Simulation summary

When the gas-phase ligand exchange Ti(CH3)2Cp2 + Si2H6 → TiH(CH3)Cp2 + CH3SiH2SiH3 is calculated with transition-state theory with Eckart tunneling on r2SCAN-D4//ωB97X-D3(BJ) (remark: not checked against measurements), the log10 of the high-pressure-limit rate constant (cm³ molecule⁻¹ s⁻¹) at 100 °C is -31.9, the log10 of the high-pressure-limit rate constant (cm³ molecule⁻¹ s⁻¹) at 200 °C is -28.5, the log10 of the high-pressure-limit rate constant (cm³ molecule⁻¹ s⁻¹) at 300 °C is -26.2 and the log10 of the high-pressure-limit rate constant (cm³ molecule⁻¹ s⁻¹) at 400 °C is -24.6.